First-principles data

At the HSE06 level, O on N's site with added H near the interface of Al2O3 on GaN(0001) (d = 0.9 Å into GaN, interface 1: Ga-polar GaN(0001)/Al$_{2}$O$_{3}$) (remark: one site in one model; not checked against measurements) shows a binding energy (positive if bound) relative to interstitial H 5.1 Å into the GaN (Fermi level at the VBM of GaN) of 0.82 eV, a binding energy (positive if bound) relative to interstitial H 5.1 Å into the GaN (Fermi level at mid-gap of GaN) of 0.82 eV and a binding energy (positive if bound) relative to interstitial H 5.1 Å into the GaN (Fermi level at the CBM of GaN) of 1.33 eV.